Computed values

Compound; Symmetry; Theory; ΔSC [meV]; London magnetic penetration depth [nm]; Coherence length [nm]; Sommerfeld constant γ including the electron-phonon factor (1 + λ) [mJ/(K² mol of formula units)]; Density of states at the Fermi level for both spins [per eV per atom]; ħΩ_p [eV]
Y2Ni2Sn; Immm; PBEsol with spin–orbit coupling; 0.023; 65; 2500; 11; 0.66; 3.6